With r²SCAN+rVV10, we obtain for the reaction La-O + H2O → La-OH + H-O of one molecule with one La-O bond in vitreous La2Hf2O7 (at one 2.5 Å bond picked for a low product, with the attacked La bonded to 7 O, and the leaving O to 2 Hf and 1 La at angles of 105° and 108° to the bond) (remark: this method missed its lab check on reaction energies; a learned potential made the glass; other bonds change too; the search is unsure in glasses with a metal; the attacked bond doesn't fully break; the energy may include a settling of the glass) a ΔG of reaction at 25 °C, 1 bar per gas of -1.27 eV, a ΔG of reaction at 400 °C, 1 bar per gas of -0.61 eV and a ΔG of reaction at 900 °C, 1 bar per gas of 0.23 eV. Calculations on substitutional hafnium on the silicon site in NiSi (nickel monosilicide) [Pnma, No. 62] with r2SCAN meta-GGA yield a Bader charge on Hf of 1.66 e, a local magnetic moment on Hf of 0 μB, a defect relaxation volume of 8.9 Å3, a closest Hf-Ni contact of 2.43 Å and a closest Hf-Si contact of 2.79 Å. Calculations on the bcc W Σ3 (111)[1-10] symmetric tilt GB with Sn at the boundary (substituting for W, 2.87 solute atoms per nm²) with r2SCAN meta-GGA yield a smallest distance between an tin atom and any tungsten atom of 2.91 Å, a net atomic charge of the Sn solute from Bader analysis of 0.03 e and a change in grain boundary normal expansion with respect to the clean boundary of 0.09 Å. With r2SCAN meta-GGA, we obtain for N on O's site next to a vacancy of O in cubic Y2O3 [Ia-3] (charge 0, C1 symmetry, atom: the defect's N, with 4 Y as neighbours) an on-site force constant along the stiffest axis (all other atoms fixed) of 17.8 eV/Å², an on-site force constant along the intermediate principal axis (all other atoms fixed) of 10.9 eV/Å² and a smallest eigenvalue of the on-site force-constant matrix with all other atoms held fixed of 10.4 eV/Å². Calculations on the one-electron reduction of aqueous [WOCl2(OH)(H2O)2] to [WCl2(OH)3(H2O)]⁻ with PBE0-D3(BJ)/SMD//B3LYP-D4 with no outer waters and a literature proton hydration energy (remark: the same calculation in ωB97M-V/SMD missed its lab check; the method's mean absolute error on like measurements is 0.38 V) yield an E° vs SHE of -0.71 V. Calculations on R3m-structured InGaZnO4 with 7.7×10²⁰ S atoms per cubic centimeter in place of 1.56% of its O atoms (crystal with Ga and Zn in separate layers, periodic array of neutral dopants, site beside 1 Ga and 3 Zn, at the undoped r2SCAN lattice, site symmetry 3m, no spin-orbit coupling) with r2SCAN meta-GGA (remark: the same calculation in HSE06 missed its lab check; another form is close in energy, and other methods may prefer it) yield a computed Eg(doped) − Eg(undoped), taken between host-like band edges of -0.153 eV. Calculations on PtCl2(CO)2 adsorbate on the Si-terminated (011) surface of PtSi (axis setting b < a < c) precovered with 17.7 Pt atoms per nm² (1.58 nm² cell) with r²SCAN+rVV10//rev-vdW-DF2 (remark: the same calculation in rev-vdW-DF2 missed its lab check on clean surfaces; the surface itself rearranges; an adsorbed state may be short-lived) yield an energy of adsorption (negative = exothermic) of -2.97 eV. Calculations on an oxygen–nitrogen defect pair (O_{N}–N_{B}) in h-boron nitride (at the measured lattice, charge -1) with r2SCAN meta-GGA (remark: such values missed their lab check) yield an initial-state ΔBE(N 1s) vs. defect-free crystal (single atom at r = 3.6 Å from defect center) of -1.07 eV. With r²SCAN+rVV10//rev-vdW-DF2, we obtain for the reaction MoO2(acac)2* → MoO(acac)2* + O* on Mo(110) precovered with 4.6 O per nm² (1.75 nm² cell, acac: acetylacetonate) (remark: the same calculation in rev-vdW-DF2 missed its lab check on clean surfaces' barriers; the barrier may be too high, as the path starts above the reactants' lowest state; the saddle has no imaginary mode on a rigid slab; it binds differently on the clean surface) a difference in gas-referenced transition-state energy between the covered and clean surfaces (covered − clean) of 0.86 eV. With RPBE//rev-vdW-DF2, we obtain for the surface reaction CH3CH(CH3)NC(CH3)N(ads) → CH3C(CH3)NC(CH3)N(ads) + H(ads) on NiAl(110) (Al/Ni termination, Al precoverage 12.8 nm⁻²) (0.94 nm² cell) (remark: not checked against measurements; the surface itself rearranges) a reaction energy at infinite separation of the adsorbed species of 1.40 eV. Calculations on an ordered monolayer of the phosphonic acid C6H7O3P (R-PO(OH)2 → RPO3H* + H*, R = phenyl, H* on a surface anion) on clean (100) facet of MgO (4.55 molecules per nm², 2 per cell) with r²SCAN+rVV10 on rev-vdW-DF2 geometries (remark: not checked against measurements; protons moved, so the layer isn't quite the equation's product; the molecules pull a cation off the surface, and may etch it) yield a reaction energy per molecule relative to the uncoated surface and gas-phase molecules (negative = favorable) of -3.20 eV. With G0W0@ωB97X-D3(BJ)//ωB97X-D3(BJ), we obtain for gaseous IrO2I (name: iododioxoiridium) (remark: not checked against measurements) a binding energy of occupied level 7, counted from the highest, with levels of like energy grouped of 13.8 eV, a binding energy of occupied level 8, counted from the highest, with levels of like energy grouped of 14.3 eV, a binding energy of occupied level 9, counted from the highest, with levels of like energy grouped of 15.8 eV, a binding energy of occupied level 10, counted from the highest, with levels of like energy grouped of 16.4 eV, a binding energy of occupied level 11, counted from the highest, with levels of like energy grouped of 16.8 eV and a binding energy of occupied level 12, counted from the highest, with levels of like energy grouped of 21.9 eV. With r²SCAN+rVV10, we obtain for polar orthorhombic (Pca21) ZrO2 with Ce on 12.5% of the cation sites ((001) film at 0% biaxial strain, one quasi-random Zr28Ce4O64 cell, uniform polarization reversal with oxygen crossing the cation planes, through Pbcm) a cell volume per cation at the saddle point of 34.02 Å3 and a computed Eg (at the transition state) of 2.27 eV. Calculations on interstitial oxygen near the interfaces of SiO2 with the two polar faces of 4H-SiC (model 3) (1.0 Å into the amorphous SiO2 from interface 1, the Si face, (0001), of 4H-SiC against SiO2, bonded to 2 Si at charge 0, bonded to 2 Si at charge -2) with HSE06 hybrid DFT (remark: one site in one model; its rebonding leaves an atom further out short of a bond; the defect moves or rebonds away from this site) yield a total spin magnetic moment (q = -1) of 1 μB, a closest-neighbor bond length of the O atom, to Si, charge state -1 of 1.631 Å, an intrinsic atomic orbital charge, O atom, q = -1 of -0.89 e and a largest atomic Hirshfeld spin population, on C, charge state -1 of 0.62 μB. Calculations on an O atom (neighbours Zn at 1.96 Å (which has 4 O), Zn at 1.99 Å (3 O), Zn at 2.06 Å (4 O), Zn at 2.10 Å (5 O); 2.49 Å from the defect) at an O vacancy (charge 0; the missing O was bonded to 1 Ga and 2 Zn; nearest metals Zn at 1.6 Å, Zn at 1.6 Å, Ga at 1.6 Å, Zn at 3.2 Å and Zn at 3.4 Å) in gallium zinc oxide (amorphous, 1 Ga per 5 Zn) with r2SCAN meta-GGA (remark: not checked against measurements; a learned potential made the glass; with the core hole its sign may differ) yield an initial-state ΔBE(O 1s) vs. the O mean in the defect-free film of -0.12 eV and an initial-state chemical shift of the O 1s XPS binding energy from the same atom's defect-free value of 0.34 eV. Calculations on the homogeneous gas-phase protolytic reaction between Si(CH3)4 and CH3OH producing Si(CH3)3(OCH3) and CH4 with CCSD(T)//ωB97X-D3(BJ) (remark: the same calculation in ωB97M-V missed its lab check on activation energies) yield a 298 K activation enthalpy for the singlet channel measured from the separated-reactant asymptote of 189.3 kJ/mol. Calculations on defect complex of C_O and H near the interface of amorphous Al2O3 on amorphous InGaZnO4 (6.3 Å into the amorphous InGaZnO4 from interface 2) with HSE06 hybrid DFT (remark: one site in one model; the passivant doesn't stay bonded at the defect) yield a total spin magnetic moment (q = +4) of 1 μB and a largest atomic Hirshfeld spin population, on C, charge state +4 of 0.37 μB. Calculations on the reaction Hf(NH3)CpCl3* → HfCpCl3* + NH3* on Hf/N-terminated HfN(100) with r²SCAN+rVV10//rev-vdW-DF2 (remark: the same calculation in rev-vdW-DF2 missed its lab check; an adsorbate's ring lies on the surface, and has nearly left its metal; the barrier may be far too high, as the path may not begin at the reactant's lowest pose) yield an intrinsic activation energy of the surface step, from the adsorbed reactant of 1.11 eV. Calculations on an In atom (bonded to 5 O at 2.11 to 2.18 Å) in amorphous InGaZnO_x (In/Ga/Zn molar ratio 3/1/1) (defect-free, quenched sample 8) with LAK on r²SCAN geometries (remark: such values missed their lab check, which had only other elements; a learned potential made the glass) yield a ¹¹⁵In C_Q of 226 MHz. With ωB97M-V/C-PCM//B3LYP-D4, we obtain for Ge-H bond scission in GeH3-H by HF2⁻ with NH4⁺ in water (3 further explicit waters, etchant at 1 mol/L, its parts already together, direct path with no adduct) (remark: this method missed its lab check; the change with temperature is unreliable; ωB97M-V's barriers for Ge and SiGe are far above those from measured etch rates) a lg(k/s⁻¹) per bond from Eyring theory at 80 °C and c(preassociated etchant) = 1 mol/L of -7.5. Calculations on gaseous Fe(CO)4(CNMe) (name: tetracarbonyl(methyl isocyanide)iron) with binary-encounter-Bethe (BEB) theory on G0W0 levels//ωB97X-D3(BJ) (remark: not checked against measurements) yield a rate coefficient for ionization by electron impact (Maxwell–Boltzmann distribution, k_BT_e = 2 eV) of 7.4e-16 m³/s, a rate coefficient for ionization by electron impact (Maxwell–Boltzmann distribution, k_BT_e = 3 eV) of 4.5e-15 m³/s, a rate coefficient for ionization by electron impact (Maxwell–Boltzmann distribution, k_BT_e = 5 eV) of 2.6e-14 m³/s and a rate coefficient for ionization by electron impact (Maxwell–Boltzmann distribution, k_BT_e = 10 eV) of 1.4e-13 m³/s. Calculations on gaseous RuF2Cl2 (name: dichlorodifluororuthenium) with G0W0@ωB97X-D3(BJ)//ωB97X-D3(BJ) (remark: not checked against measurements; a ground state's spin is unsure) yield a binding energy of occupied level 7, counted from the highest, with levels of like energy grouped of 12.5 eV, a binding energy of occupied level 8, counted from the highest, with levels of like energy grouped of 13.0 eV, a binding energy of occupied level 9, counted from the highest, with levels of like energy grouped of 13.2 eV, a binding energy of occupied level 10, counted from the highest, with levels of like energy grouped of 14.1 eV, a binding energy of occupied level 11, counted from the highest, with levels of like energy grouped of 14.4 eV and a binding energy of occupied level 12, counted from the highest, with levels of like energy grouped of 14.6 eV. Calculations on cubic BN (F-43m) with Be on 3.12% of the B sites (2.7×10²¹ cm⁻³) (periodic array of neutral dopants, at the undoped r2SCAN lattice, no spin-orbit coupling) with TASK on r²SCAN geometries (remark: not checked against measurements) yield a depth of the Fermi level below the VBM (pristine host, same hole density, compensating jellium) of 0.327 eV. With r²SCAN on HSE06 geometries, we obtain for an yttrium–carbon defect pair (Y_{Al}–C_{Al}) in alpha-aluminum(III) oxide (charge 0, spin 1/2, about C1 symmetry, nucleus: O with 4 Al at 1.85 to 1.98 Å, 2.5 Å from the atom with the most spin) an eQV_zz/h at the ¹⁷O nucleus of 2.47 MHz and a spin-up minus spin-down electron count in the atom's Voronoi cell of 0.025 electrons. With r2SCAN meta-GGA, we obtain for t-phase ZrO2 (space group P42/nmc) with 3.12 cation% Ba and 3.12 cation% Mo (stress-free, one quasi-random Zr30BaMoO64 cell) (remark: the same calculation in r2SCAN+rVV10 missed its lab check) a relative energy with respect to the ferroelectric Pca2_1 phase of 2.7 meV per formula unit. With r2SCAN meta-GGA, we obtain for an In atom (bonded to 5 O and 1 H; to 6 O without the defect; 2.25 Å from the defect) at an O vacancy holding two H (charge 0; as two H on metals; the missing O was bonded to 4 In; nearest metals In at 2.1 Å, In at 2.2 Å, In at 2.5 Å, In at 2.5 Å and Ga at 3.6 Å) in amorphous In-Ga-Zn oxide (In:Ga:Zn = 3:1:2) (remark: not checked against measurements; a learned potential made the glass; with the core hole its sign may differ) an initial-state ΔBE(In 1s) vs. the In mean in the defect-free film of 0.44 eV and an initial-state chemical shift of the In 1s XPS binding energy from the same atom's defect-free value of 0.46 eV. With r2SCAN meta-GGA, we obtain for an In atom (with a share of the trapped electrons; neighbours O at 2.15, 2.16, 2.17 and 2.39 Å; nearest metal In at 2.96 Å; 2.18 Å from the defect) at an O vacancy holding one H (charge -1; as H on metal; the missing O was bonded to 3 In; nearest metals In at 1.8 Å, In at 2.2 Å, In at 2.2 Å, In at 2.9 Å and In at 3.6 Å) in amorphous InGaZnO_x (In/Ga/Zn molar ratio 10/1/1) (remark: not checked against measurements; a learned potential made the glass; it may ionize in a larger cell; metals trap two of the electrons, and in HSE06 such forms are almost never as stable as charge +1; without the cell's charged background, about 0.2 eV higher per unit of positive charge; with the core hole its sign may differ) an initial-state ΔBE(In 1s) vs. the In mean in the defect-free film of 0.29 eV and an initial-state chemical shift of the In 1s XPS binding energy from the same atom's defect-free value of 0.03 eV. Calculations on the first saddle point for aqueous H2O2 cleaving the Hf-O bond of Hf(OH)2F-OHf(OH)3 (cluster model for HfO2), with the O-O bond of H2O2 unbroken (3 further explicit waters, etchant at 1 mol/L, a path on which the metal first binds the new group; at this point: Hf-O forms) with B3LYP-D4/C-PCM yield a length of the Hf–O bond to the leaving group of 2.127 Å, a magnitude of the imaginary vibrational frequency of 107 1/cm, a length of the forming Hf–O bond of 3.061 Å and an angle between the forming bond and the leaving-group bond of 70 degrees. With HSE06 ΔSCF, we obtain for an O atom (bonded to 2 Si at 1.62 to 1.65 Å with an angle of 129°; 1.5 Å from the defect's centre; 1.9 Å into the amorphous SiO2 from the interface) at a regular Si-Si bond with added 2 H (charge 0; 1.2 Å into the amorphous SiO2 from the interface) in a stack of SiO2/Si(001) interface (remark: atoms' shifts narrowly missed their lab check; one small model of the interface) a defect-induced shift in the O 1s binding energy of the same atom of 0.01 eV. With r2SCAN meta-GGA, we obtain for Sb migration by the vacancy mechanism in NbN [P-6m2] (on N's site, paired with a vacancy of N) (remark: a structure wasn't relaxed in its final electronic state) a Bader charge of Sb in the lowest-energy configuration of -0.72 e, a Sb magnetic moment in the lowest-energy configuration of 0 μB, a ground-state relaxation volume of 22.3 Å3, a minimum Sb-Nb distance in the ground state of 2.45 Å and a minimum Sb-N distance in the ground state of 3.02 Å. Calculations on a hydrogen–tantalum defect pair (H_{i}–Ta_{Zr}) in baddeleyite (zirconium(IV) oxide) (charge +1, spin 1/2, about C1 symmetry, nucleus: Ta with 7 O at 2.06 to 2.20 Å and 1 H at 2.36 Å, part of the defect and with the most spin) with HSE06 hybrid DFT (remark: transition-metal guests' couplings missed their lab check; this charge is never the stable one; the orbital term is left out, and may be large; the isotropic part lacks core polarization; in a test radical the isotropic part was over 25% off the all-electron value) yield a tantalum-181 axial hyperfine constant (A∥ − a)/2 of -66.4 MHz. Calculations on an O atom (bonded to 4 In; 3.81 Å from the defect) at interstitial H (charge +1; as a hydroxyl; nearest metals Zn at 2.3 Å, In at 2.4 Å, In at 2.4 Å, In at 2.6 Å and In at 3.7 Å) in amorphous In-Zn oxide (In:Zn = 5:1) with r2SCAN meta-GGA (remark: not checked against measurements; a learned potential made the glass; without the cell's charged background, about 0.2 eV higher per unit of positive charge; with the core hole its sign may differ) yield an initial-state ΔBE(O 1s) vs. the O mean in the defect-free film of 0.08 eV and an initial-state chemical shift of the O 1s XPS binding energy from the same atom's defect-free value of 0.17 eV.